Computed values

transition-state theory on ωB97M-V//r2SCAN+rVV10 gives the reaction O-H* + Hf(NEtMe)4 → O-Hf(NEtMe)3* + HNEtMe (Hf(NEtMe)4 = tetrakis(ethylmethylamido)hafnium) on a-Si₂N₂O surface with 1.7 NH₂ nm⁻², 3.4 OH nm⁻² and 3.4 NH nm⁻² (A = 1.18 nm², P = 10 Pa) (remark: r2SCAN+rVV10 missed its lab check on sticking probabilities; an upper limit; its edge-sharing tetrahedra may be unusually reactive; no saddle was found; one patch of a glass that a learned potential made; the slab has a lower form) a log10 of the reaction probability per collision (250 °C) of 0.0.
HSE06 ΔSCF on r2SCAN+rVV10 geometries predicts that a surface Si atom (bonded to H and 2 Si, and to O of the adsorbate; 0.1 Å above the adsorbate-free surface's top heavy atom) beside reacted CF3COOH (inserted into a surface Si-Si bond) on (2×1)-reconstructed Si(100) surface with each dimer atom capped by one H (adsorption density 0.85 nm⁻²) (remark: other products may be lower) has a core-level Si 2p3/2 binding energy (from the vacuum level of the adsorbate-free surface, calibrated to one measured line) of 105.15 eV and a core-level Si 2p3/2 binding-energy shift (relative to the substrate's own line) of 1.24 eV.
r2SCAN + transition-state theory with r2SCAN vibrations gives the vacancy left by removing one Al atom from the Al/Ni-terminated (211) surface of CsCl-type NiAl (ideal truncation of the bulk crystal) (remark: this method missed its lab check on pure metals' adatoms; a lower path may exist) a log10 of the defect's own diffusion coefficient in cm²/s at 300 °C (across [01-1]) of -17.1, a log10 of the surface mass-transport diffusivity δD in cm³/s at 100 °C (across [01-1], stoichiometric crystal) of -43.2, a log10 of the surface mass-transport diffusivity δD in cm³/s at 300 °C (across [01-1], stoichiometric crystal) of -31.3 and a log10 of the surface mass-transport diffusivity δD in cm³/s at 400 °C (across [01-1], stoichiometric crystal) of -28.0.
rev-vdW-DF2 gives CH₂CCCHCHCHCO(ads) on Rh(211) (remark: this method missed its lab check) a formation energy (against CH4(g), H2O(g) and H2(g)) of 6.43 eV.
B2GP-PLYP-D3(BJ)//ωB97X-D3(BJ) predicts that the loss of O⁻ from ClOF on gas-phase electron attachment to leave neutral ClF (remark: not checked against measurements) has a thermochemical threshold energy at 0 K of 0.24 eV.
B2GP-PLYP-D3(BJ)//ωB97X-D3(BJ) predicts that the gas-phase dissociation SnCl3(acac) → SnCl2(acac) + Cl (acac: acetylacetonato) (remark: not checked against measurements) has a bond dissociation energy at 0 K of 3.45 eV.
HSE06 on r2SCAN geometries predicts that a Zn atom (bonded to 4 O; 2.23 Å from the defect) at an O vacancy (charge +2; the missing O was bonded to 1 In and 3 Zn; nearest metals Zn at 2.0 Å, Zn at 2.2 Å, In at 2.4 Å, Zn at 2.7 Å and Zn at 3.3 Å) in a-In-Zn-O (cation ratio In:Zn = 1:2) (remark: such values missed their lab check; a learned potential made the glass; includes a lasting rearrangement of the glass) has a quadrupole coupling C_Q of ⁶⁷Zn of 30.4 MHz.
transition-state theory on optB88-vdW//r2SCAN+rVV10 gives the reaction MoCl5 → MoCl4* + Cl* at a full inhibitor layer of HCOOH (bound by HCOOH → CHO2* + ½ H2; 7.2 per nm²) on bare Mo(110) surface (A = 1.54 nm², P = 10 Pa) (remark: not checked against measurements; each molecule is taken to wait as the bound ion; the adsorbed precursor is ionized, so this holds only at about one per cell; the inhibitors move aside, over an unknown barrier; the product can fall back, so it assumes a further step that takes 1 s; with estimated vibrations) a log10 of the net rate per site in s⁻¹, ignoring competing reactions (250 °C) of -22.6, a log10 of the net rate per site in s⁻¹, ignoring competing reactions (400 °C) of -19.6 and a log10 of the net rate per site in s⁻¹, ignoring competing reactions (550 °C) of -18.6.
ωB97X-D3(BJ) predicts that gaseous SiH2(NMe2) (name: (dimethylamido)dihydridosilicon) has a Si-H distance (center to ligand) of 1.494 Å, a Si-N distance of 1.722 Å, a H-Si-H angle of 111 degrees and a H-Si-N angle of 107 degrees.
r2SCAN+rVV10 gives the reaction Al-O + NH3 → Al-NH2 + H-O of one molecule with one Al-O bond in glassy HfAl₂O₅ (in the product state for one representative 1.82 Å Al–O bond, attacked Al initially coordinated by 5 O, leaving O by 3 Al at 98° and 132° to that bond) (remark: a learned potential made the glass; other bonds change too; the attacked bond doesn't fully break) a distance from the attacked Al to the leaving O of 1.97 Å, a distance from the attacked Al to the molecule's N of 1.92 Å, a distance from the molecule's N to the transferred H of 2.36 Å and a distance from the leaving O to the transferred H of 0.98 Å.
ωB97X-D3(BJ) gives gaseous SnClBr3 (name: tribromochlorotin) a zero-point energy of 0.106 eV, a lowest harmonic wavenumber of 66 cm-1 and a highest harmonic wavenumber of 408 cm-1.
r2SCAN+rVV10 predicts that tricarbonyl(2,3-dimethylbutadiene)ruthenium adsorbed on hydroxylated monoclinic ZrO2(-111), with 4.5 bridging OH per nm² (1.33 nm² cell) has a change in the cell's dipole moment on adsorption (positive if its positive end points outward) of -0.14 e Å, a zero-point correction to the adsorption energy of 0.01 eV and a harmonic entropy of adsorption (250 °C, 1 bar) of -192 J/(mol K).
HSE06-D3//r2SCAN+rVV10 gives BH₃ on a free-standing MoS₂ monolayer (molecularly adsorbed at 0.72 per nm²) (remark: not checked against measurements) an adsorption energy (against half a free B2H6 molecule) of 0.18 eV.
r2SCAN-D4/SMD//B3LYP-D4 gives the aqueous-phase hydrolysis of the Ge-Si linkage by water in the GeH₂(OH)-SiH₃ cluster representing SiGe (3 additional explicit water molecules, pure water, direct pathway without an adduct) (remark: this method missed its lab check; in ωB97M-V/SMD it lies below a neighboring minimum, so is no barrier from that side) a Gibbs energy of the second transition state relative to the separated reactants (2 H transfers, 25 °C) of 130.8 kJ/mol.
r2SCAN+rVV10 on rev-vdW-DF2 geometries predicts that an ordered monolayer of the thiol C12H10S (R-SH → RS* + ½ H2, R = biphenyl-4-yl) on pristine Au(111) (4.58 molecules/nm², 2 per cell) (remark: not checked against measurements; without the herringbone reconstruction) has a work function of the uncoated surface of 5.28 eV.
r²SCAN predicts that Ge migration by the vacancy mechanism in MnP-type NiSi (Pnma) (path: the lowest for long-range travel along one line, on Si's site, paired with a vacancy of Si) (remark: not checked against measurements) has a migration barrier of 1.52 eV.
ωB97M-V//ωB97X-D3(BJ) predicts that the removal of one chlorine atom from an isolated GaCl(OH) molecule to leave Ga(OH) (remark: not checked against measurements) has a bond dissociation energy at 0 K of 2.07 eV.
transition-state theory on optB88-vdW//r2SCAN+rVV10 predicts that the reaction MoO2Cl2 → MoO2Cl* + Cl* at a full inhibitor layer of aniline (bound by aniline → C6H6N* + ½ H2; 1.9 per nm²), less one molecule per cell, on bare Ru(0001) surface (A = 1.57 nm², P = 10 Pa) (remark: not checked against measurements; an upper limit; with estimated vibrations) has a log10 of the net rate per site in s⁻¹, ignoring competing reactions (250 °C) of 4.2, a log10 of the net rate per site in s⁻¹, ignoring competing reactions (400 °C) of 4.2 and a log10 of the net rate per site in s⁻¹, ignoring competing reactions (550 °C) of 4.1.
transition-state theory on rev-vdW-DF2//r2SCAN+rVV10 predicts that the reaction O-H* + Hf(NO3)4 → O-Hf(NO3)3* + HNO3 on methylated a-SiO₂ representing SiOCH, with surface densities of 2.8 nm⁻² for Si-CH₃ and 1.4 nm⁻² for OH (A = 1.45 nm², P = 10 Pa) (remark: this method missed its lab check on sticking probabilities; one patch of a glass that a learned potential made; other bonds change too; the product isn't quite the equation's; the saddle covers only an earlier part of the step; the slab may have a lower form) has a log10 of the net rate per site in s⁻¹, ignoring competing reactions (150 °C) of 1.3, a log10 of the net rate per site in s⁻¹, ignoring competing reactions (250 °C) of 0.5, a log10 of the net rate per site in s⁻¹, ignoring competing reactions (350 °C) of 0.0 and a log10 of the net rate per site in s⁻¹, ignoring competing reactions (450 °C) of -0.4.
PBE0-D3(BJ)/SMD//B3LYP-D4 predicts that the aqueous cleavage of the Si-O bond of Si(NH2)(OH)2-OSiH3 (a cluster model of silicon oxynitride) by H3PO4 (3 further explicit waters, etchant at 1 mol/L, associative path) (remark: this method missed its lab check; in ωB97M-V/SMD it lies below a neighboring minimum, so is no barrier from that side) has a Gibbs energy of the second transition state relative to the separated reactants (H transfer, 25 °C) of 16.5 kJ/mol.
r2SCAN+rVV10 gives an unsupported 6-cation-layer (010) slab cleaved from ferroelectric o-Hf₀.₅Zr₀.₅O₂ (Pca21) (polarization along c, alternating Hf/Zr cation planes, biaxially strained by -3%, bare surfaces) (remark: not checked against measurements) a mean bond length of O bound to 2 cations (at the surface) of 2.02 Å, a mean Bader charge of O bound to 2 cations (at the surface) of -1.27 e, a mean bond length of O bound to 3 cations (at the surface) of 2.08 Å, a mean Bader charge of O bound to 3 cations (at the surface) of -1.31 e, a mean bond length of O bound to 4 cations (at the surface) of 2.19 Å and a mean Bader charge of O bound to 4 cations (at the surface) of -1.34 e.
r2SCAN+rVV10 gives rearranged NH₂/NH-terminated amorphous Si₃N₄ after replacement of 1.7 NH₂/nm² with Br (surface area of 1.16 nm² per cell) (remark: one patch of a glass that a learned potential made) a mean Bader charge before the modification (surface Si bonded to 1 Br of the added atoms) of 3.19 e, a mean Bader charge after the modification (surface Si bonded to 1 Br of the added atoms) of 3.08 e, a mean length of the intact back bonds to N before the modification (surface Si bonded to 1 Br of the added atoms) of 1.767 Å and a mean length of the intact back bonds to N after the modification (surface Si bonded to 1 Br of the added atoms) of 1.751 Å.
r²SCAN gives the 15 O atoms (those within 4 Å of the defect) at an O vacancy holding one H (charge +1; as H on metal; the missing O was bonded to 1 In and 3 Ga; nearest metals Ga at 2.1 Å, Ga at 2.1 Å, In at 2.2 Å, Ga at 2.4 Å and Ga at 3.2 Å) in a-In-Ga-O (cation ratio In:Ga = 1:2) (remark: not checked against measurements; a learned potential made the glass; without the cell's charged background, about 0.2 eV higher per unit of positive charge) a mean initial-state O 1s binding-energy shift (relative to the same atoms without the defect) of 0.13 eV.
rev-vdW-DF2//r2SCAN+rVV10 gives wurtzite ZnO(10-10) (initially clean) at a coverage of 4.5 HF/nm² (surface area of 1.34 nm² per cell) (remark: a rebuilt layer, which a real surface needn't reach) a shift of the vacuum level from the unmodified surface (against the potential deep in the slab) of 0.77 eV.
LDA gives planar-constrained hexagonal h-GaN with 33.3% of the cations replaced by La (on a wurtzite-phase (0001) template at +3% epitaxial strain, single quasirandom Ga₃₂La₁₆N₄₈ supercell) (remark: not checked against measurements) a lattice constant a of 3.496 Å and a lattice constant c of 5.398 Å.
LDA predicts that a 3-layer stack of H-MoTe2 in AbA BcB AbA stacking (notation starts at the bottom, capitals mark anions, subject to a perpendicular field D/ε0, positive when directed upward, structure kept fixed) (remark: not checked against measurements) has an out-of-plane electronic polarizability per area over ε0 (slope of the potential step against the field) of 18.98 Å.
DD-PBE0 on HSE06 geometries predicts that Ta on Hf's site in monoclinic HfO2 (P21/c) (charge 0, spin 1/2, about C1 symmetry) has a net spin on all the Hf atoms of 0.07 electrons, a net spin on all the O atoms of 0.25 electrons and a net spin on all the Ta atoms of 0.68 electrons.
B3LYP-D4/C-PCM gives the third transition state in the aqueous cleavage of the Sn-O bond of Sn(OH)3-OSn(OH)3 (a cluster model of SnO2) by F⁻ (1 further explicit water, etchant at 1 mol/L, a path on which the metal first binds the new group; at this point: Sn-O breaks) a Sn-O distance (bond to the leaving group) of 3.309 Å and a magnitude of the imaginary frequency of 56 cm-1.
ωB97M-V//ωB97X-D3(BJ) predicts that the gas-phase dissociation CHClBrI⁺ (rearranged) → CHClI + Br⁺ (remark: not checked against measurements) has a dissociation energy at 0 K of 4.60 eV.
HSE06 gives a defect pair of a N monovacancy and Al-site Mg (VN–MgAl) in AlN (most stable configuration of each charge state) (remark: not checked against measurements) a transition level above the valence band top at a hydrostatic volume change of -1.5% (+1/0) of 1.341 eV, a transition level above the valence band top at a hydrostatic volume change of +1.5% (+1/0) of 1.504 eV, a transition level above the valence band top at -2% biaxial strain in the (001) plane (+1/0) of 1.433 eV, a transition level above the valence band top at +2% biaxial strain in the (001) plane (+1/0) of 1.430 eV, a transition level above the valence band top at -1% strain under uniaxial stress along [100] in the most favourable orientation (+1/0) of 1.427 eV and a transition level above the valence band top at +1% strain under uniaxial stress along [100] in the most favourable orientation (+1/0) of 1.427 eV.
r2SCAN+rVV10//rev-vdW-DF2 gives SiH2Cl2 adsorbed on Si-terminated NbSi2(10-12) (remark: the same calculation in rev-vdW-DF2 missed its lab check; some starts fell apart, so it may be short-lived) an adsorption energy (negative if bound) of -0.94 eV and a formation energy (against HCl(g), SiH4(g) and H2(g)) of -2.60 eV.
r2SCAN+rVV10 gives MeOH adsorbed on amorphous InGaZnO4 with 6.9 OH per nm² (coverage 0.86 per nm², intact) (remark: not checked against measurements; one small patch, and a learned potential made the glass; the surface is metastable, as it has a lower form; at best metastable, as a reacted form is lower in r2SCAN+rVV10) an adsorption energy (negative if bound) of -1.03 eV.